{"compound": "Pd-Au-Bi compound Pd2Au3Bi2", "space_group": "#2", "method": "r²SCAN", "Bi quadrupolar coupling magnitude [MHz]": 177, "highest nuclear quadrupole resonance frequency of bismuth [MHz]": 27.8}
{"compound": "CaBa3Sb2O6", "space_group": "#164", "method": "r²SCAN", "V/N [Å³ per atom]": 18.5}
{"compound": "La-Co-Ga compound LaCo2Ga2", "space_group": "#69", "method": "r²SCAN", "plasma frequency [eV]": 2.25, "v_F,rms [×10⁵ m/s]": 2.82, "ρ·λ [×10⁻¹⁶ Ω m²]": 30.0, "minimum plasma frequency [eV]": 1.58, "maximum plasma energy ħω_p [eV]": 2.55, "resistivity × MFP along the best axis [×10⁻¹⁶ Ω m²]": 23.8}
{"compound": "Ni-Cu-Zn compound NiCu2Zn6", "space_group": "#164", "method": "r²SCAN", "reflectance at a wavelength of 450 nm [%]": 65, "reflectance at a wavelength of 550 nm [%]": 62, "reflectance at a wavelength of 633 nm [%]": 56, "reflectance at a wavelength of 650 nm [%]": 57}
{"compound": "SrAg", "space_group": "Cmcm", "method": "r²SCAN", "plasma frequency [eV]": 4.40, "v_F,rms [×10⁵ m/s]": 6.06, "ρ·λ [×10⁻¹⁶ Ω m²]": 16.8, "minimum plasma frequency [eV]": 3.82, "maximum plasma energy ħω_p [eV]": 5.17, "resistivity × MFP along the best axis [×10⁻¹⁶ Ω m²]": 12.8}
{"compound": "Pd(NH3)4Cl2·4NH3", "space_group": "#14", "method": "r²SCAN+rVV10 shifted to the HSE06 gap", "index of refraction at 4° to the a-axis for a wavelength of 589 nm": 1.58, "refractive index n_b at 589 nm": 1.59, "refractive index at 589 nm for light polarized nearly perpendicular to the ab plane": 1.60}
{"compound": "monoclinic technetium(IV) oxide", "method": "r²SCAN", "V_zz(Tc) [×10²¹ V/m²]": 4.40, "η_Q(Tc)": 0.17, "Tc quadrupolar coupling magnitude [MHz]": 13.7, "highest nuclear quadrupole resonance frequency of technetium [MHz]": 2.28}
{"compound": "Mn-Rh-Zn compound MnRh5Zn6", "space_group": "#71", "method": "r²SCAN", "V_zz(Mn) [×10²¹ V/m²]": 2.02, "η_Q(Mn)": 0.86, "Mn quadrupolar coupling magnitude [MHz]": 16.1, "highest nuclear quadrupole resonance frequency of manganese [MHz]": 4.35}
{"compound": "mercury zinc sulfide HgZnS2", "space_group": "#115", "method": "GW (G₀W₀@r²SCAN)", "calculated smallest direct band-gap energy E_g,dir [eV]": 1.63, "Z_VBM": 0.76, "QP weight at the CBM": 0.79, "calculated band gap with SOC [eV]": 1.61, "calculated SOC-corrected minimum direct gap [eV]": 1.61}
{"compound": "zinc titanium oxide Zn2Ti3O8", "space_group": "#186", "method": "r²SCAN", "V/N [Å³ per atom]": 10.9}
{"compound": "MnSeI", "space_group": "#59", "method": "r²SCAN+rVV10", "modulus of the Mn atomic spin moment with SO coupling [μB]": 3.97, "total m_s (with SOC) [μB per formula unit]": 4.01}
{"compound": "HgMn4PaS8", "space_group": "R3m", "method": "r²SCAN", "site-projected magnetic moment of Pa [μB]": 0.09}
{"compound": "La3As5O12", "space_group": "#217", "method": "r²SCAN", "first-neighbor distance r(As–O) [Å]": 1.75, "first-neighbor distance r(La–O) [Å]": 2.37}
{"compound": "copper americium fluoride CuAmF6", "space_group": "#225", "method": "r²SCAN", "first-neighbor distance r(Cu–F) [Å]": 1.97, "first-neighbor distance r(Am–F) [Å]": 2.16}
{"compound": "MnSn2SbSe5", "space_group": "Cmc21", "method": "r²SCAN+rVV10", "first-neighbor distance r(Mn–Se) [Å]": 2.46, "first-neighbor distance r(Sb–Se) [Å]": 2.64, "first-neighbor distance r(Sn–Se) [Å]": 2.77}
{"compound": "Ba-Pd-Al compound BaPd2Al2", "space_group": "#139", "method": "r²SCAN", "remark": "metallic, and in good metals electrons carry most of the heat", "Pugh ratio (K/G)": 2.47, "longitudinal sound velocity [km/s]": 3.57, "transverse sound velocity [km/s]": 1.83, "v_m [km/s]": 2.05, "Debye temperature θ_D [K]": 218, "lower limit of lattice thermal conductivity [W/mK]": 0.51}